DFT results

| Compound | Symmetry | System | Method | Remark | Result |
|---|---|---|---|---|---|
| Sn2GeSi | Pmm2 | +3% biaxial strain in the (001) plane, other dimensions held | DFT (PBEsol) | doubtful | density of states within about 0.2 eV of the Fermi energy 0.082 states/eV per atom |
| NbCrCN | P3m1 | on the lattice of NbMoCN | DFT (PBE) | doubtful | density of states within about 0.2 eV of the Fermi energy 0.556 states/eV per atom; ⟨v_F⟩ 2.155 10⁵ m/s; unscreened plasma energy averaged over polarisation directions 2.769 eV; ħω_p,ab 3.056 eV; intraband plasma energy for polarisation parallel to the c axis 2.081 eV; direction-averaged ρλ 17.43 10⁻¹⁶ Ω m² |
| tetragonal YScPb | I4/mmm, #139 | - | DFT-LDA | - | density of states within about 0.2 eV of the Fermi energy 1.390 states/eV per atom |
| cubic PbCrO3 | Pm-3m, #221 | - | DFT (PBE) | not the ground state | density of states within about 0.2 eV of the Fermi energy 0.592 states/eV per atom; spin polarization near the Fermi level 100 %; G_VRH 49.62 GPa; E_Hill 136.2 GPa; elastic tensor component C11 199.5 GPa; elastic tensor component C12 167.2 GPa |